Computed values

According to HSE, a neutral palladium vacancy in AuPdO<sub>2</sub> in P6<sub>3</sub>/mmc, #194 (32-atom cell) has a DOS within ~0.4 eV of E<sub>F</sub> of 0.291 states/eV per atom.
According to PET-OMat-S (machine-learned potential), Ba<sub>2</sub>As<sub>5</sub>P in Cm, #8 has a formation energy of -0.60 eV per atom.
At the GGA-PBEsol level, a neutral manganese vacancy (next to 4 Fe and 4 Mn) in FeMn<sub>2</sub>As in F-43m, #216 (32-atom cell) (remark: doubtful) shows an average outward displacement of the defect's nearest neighbors of 0.053 Å and a maximum change in position of a host atom of 0.066 Å.
According to revTPSS, AlHf<sub>2</sub> in P6<sub>3</sub>/mmc, #194 has a volume of 19.3 Å3/atom.
At the HSE06+D3(BJ) level, Cd<sub>4</sub>Ba<sub>4</sub>P<sub>4</sub>BrCl<sub>3</sub> in R3m, #160 (remark: doubtful: it includes the strain energy of another functional's geometry) shows a mixing energy relative to BaCdPCl and BaCdPBr in the R3m structure of 1.463 meV atom⁻¹.
According to r2SCAN+SOC, a neutral Sc-on-Au antisite in ScAu4Zn3 in P4/mmm (32-atom cell) has a DOS within ~0.4 eV of E<sub>F</sub> of 0.367 states/eV per atom.
At the SOGGA level, a neutral palladium vacancy (next to 2 Co, 6 Ni and 4 Pd) in Ni<sub>3</sub>Pd<sub>3</sub>Co<sub>2</sub> in Cm, #8 (24-atom cell, from the pure elements) (remark: doubtful: it includes the strain energy of another functional's geometry) shows a defect formation energy of 2.14 eV.
At the MACE-MPA-0 (machine-learned potential) level, the (11-20) surface plane of BiAgYb in P6<sub>3</sub>mc, #186 (9.6 Å film) shows a surface formation energy of 0.64 J/m².
According to GGA-PBEsol, the (11-20) surface of Sc2N in P63mc (6.4 Å film) has a work function φ of 3.00 eV.
According to GGA-PBEsol, a thin film exposing the (101) face of AlCu<sub>4</sub>Sc<sub>5</sub> (about 13 Å thick ({510} on the underlying cubic axes), with Ag for the outermost Cu) has a work function φ of 3.67 eV.
According to GGA-PBEsol, a thin film exposing the (110) face of Ag<sub>3</sub>Y<sub>2</sub>Ba (about 8 Å thick (on the ordered crystal's own axes), with Ca for the outermost Ba) has a DOS within ~0.2 eV of E<sub>F</sub> of 0.955 states/eV per atom.
At the rev-vdW-DF2 level, NiC<sub>2</sub>N<sub>2</sub>S<sub>2</sub> in C2/m, #12 shows a formation energy of 0.14 eV per atom. Experiment gives it a formation enthalpy of 22.8 kcal/mol (298 K).